DFT results

[LDA+U] Ca2Zn3SSe4 in R3m: mean electron mass = 0.17 electron masses
[DFT-r2SCAN] mercury gallium lead bromide HgGa2PbBr4 in C2/m: mean electron mass = 0.36 electron masses